[DFT (LDA)] CoFeB2, film, in (010) orientation,, around 8 Å in thickness, indices relative to the ordered structure's axes, outermost Fe exchanged for Ni: work function Φ = 5.39 eV
[DFT-PBE] theta-Al2O3 (C2/m), (001) surface, 5.5 Å film: ⟨dNN⟩ = 1.761 Å, slab thickness d between the centres of the outermost atoms = 4.270 Å, minimum interatomic distance = 1.725 Å